CH$_{3}$NC(CH$_{3}$)O/Ru(10-11) adsorption system by rev-vdW-DF2 → adsorbate net charge from Bader charge analysis -0.71 e, work function change upon adsorption at one adsorbate per 0.93 nm² -0.97 eV, highest-frequency harmonic mode of the adsorbate 3047 cm-1
CH$_{2}$/W(110) adsorption system by rev-vdW-DF2 → adsorbate net charge from Bader charge analysis -0.83 e, work function change upon adsorption at one adsorbate per 1.14 nm² -0.18 eV, highest-frequency harmonic mode of the adsorbate 2994 cm-1
PH$_{3}$ on the TiN(111) surface with a full monolayer of O substituting for the next N layer, non-dissociative adsorption, θ = 1.08 nm⁻² by r²SCAN+rVV10 (remark: an idealized termination) → Q$_{Bader}$(adsorbate), net 0.02 e, Φ(with adsorbate) − Φ(without adsorbate) -0.10 eV
NH$_{2}$ on α-quartz SiO$_{2}$(0001) with 9.7 geminal silanols per nm², non-dissociative adsorption, θ = 0.70 nm⁻² by r²SCAN+rVV10 → Q$_{Bader}$(adsorbate), net 0.04 e, shift in the local vacuum level above the surface upon adsorption -0.39 eV, absolute Hirshfeld spin moment of the adsorbate 0.94 μ_B
CF/Co(0001) adsorption system by rev-vdW-DF2 → adsorbate net charge from Bader charge analysis -0.50 e, work function change upon adsorption at one adsorbate per 0.85 nm² 0.13 eV, highest-frequency harmonic mode of the adsorbate 1119 cm-1
OH adsorbed on Rh(111) precovered with 9.9 O per nm², 1.01 nm² cell by rev-vdW-DF2 (remark: the layer rearranges into a higher form than its reference, and a lower one may exist; the search may have missed a lower arrangement of the layer) → adsorbate net charge from Bader charge analysis -0.35 e, change in surface work function after adsorption -0.28 eV, highest-frequency harmonic mode of the adsorbate 3539 cm-1
Si$_{2}$/Mo(110) adsorption system by rev-vdW-DF2 → adsorbate net charge from Bader charge analysis -0.53 e, work function change upon adsorption at one adsorbate per 1.12 nm² 0.07 eV, highest-frequency harmonic mode of the adsorbate 318 cm-1
HF adsorbate on a hydroxylated monoclinic HfO$_{2}$(-111) surface with terminal and bridging OH coverages of 2.3 and 2.3 per nm², respectively, non-dissociative adsorption, θ = 0.76 nm⁻² by r²SCAN+rVV10 (remark: at best metastable, as a reacted form is lower in r2SCAN+rVV10) → Q$_{Bader}$(adsorbate), net -0.04 e, shift in the local vacuum level above the surface upon adsorption 0.11 eV
InMe3 adsorbed on Si(100)-(2×1), with one F on each dimer atom, non-dissociative adsorption, θ = 0.85 nm⁻² by r²SCAN+rVV10 (remark: at best metastable, as a reacted form is lower in r2SCAN+rVV10) → Q$_{Bader}$(adsorbate), net 0.08 e, shift in the local vacuum level above the surface upon adsorption -0.34 eV
SiH$_{3}$(NiPr$_{2}$) on an otherwise clean Ir(111) surface, non-dissociative adsorption, θ = 0.98 nm⁻² by r²SCAN+rVV10 (remark: at best metastable, as a reacted form is lower in r2SCAN+rVV10) → Q$_{Bader}$(adsorbate), net 0.05 e, Φ(with adsorbate) − Φ(without adsorbate) -0.50 eV
HCl on clean InP(110), non-dissociative adsorption, θ = 0.68 nm⁻² by r²SCAN+rVV10 (remark: at best metastable, as a reacted form is lower in r2SCAN+rVV10) → Q$_{Bader}$(adsorbate), net 0.02 e, shift in the local vacuum level above the surface upon adsorption -0.28 eV
Ge(NMe2)4 adsorbed on hydroxylated α-Al2O3(0001), with 15.3 bridging OH per nm², non-dissociative adsorption, θ = 0.73 nm⁻² by r²SCAN+rVV10 → Q$_{Bader}$(adsorbate), net 0.03 e, shift in the local vacuum level above the surface upon adsorption -0.26 eV
HCOOH on an amorphous Si$_{2}$N$_{2}$O substrate functionalized with NH$_{2}$ (1.7/nm²), OH (3.4/nm²) and NH (3.4/nm²), non-dissociative adsorption, θ = 0.85 nm⁻² by r²SCAN+rVV10 (remark: one small patch, and a learned potential made the glass; the surface is metastable, as it has a lower form) → Q$_{Bader}$(adsorbate), net -0.07 e, shift in the local vacuum level above the surface upon adsorption 0.12 eV
CH3CNCH3 adsorbed on Ru/Si-terminated CsCl-type RuSi(110) by rev-vdW-DF2 → adsorbate net charge from Bader charge analysis -0.23 e, work function change upon adsorption at one adsorbate per 0.97 nm² -0.94 eV, highest-frequency harmonic mode of the adsorbate 3052 cm-1
HfCp2Cl2 adsorbed on bare Cu(111), coverage 1.14 per nm², intact by r²SCAN+rVV10 → Q$_{Bader}$(adsorbate), net -0.03 e, Φ(with adsorbate) − Φ(without adsorbate) -0.94 eV
(CH3)3CN adsorbed on Si-terminated tetragonal MoSi2(112) precovered with 7.3 N per nm², 1.24 nm² cell by rev-vdW-DF2 (remark: the surface itself rearranges; an adsorbed state may be short-lived; the layer has a lower arrangement that the search missed; may include a further rebuilding of the surface) → adsorbate net charge from Bader charge analysis -1.38 e, change in surface work function after adsorption -0.49 eV, highest-frequency harmonic mode of the adsorbate 3018 cm-1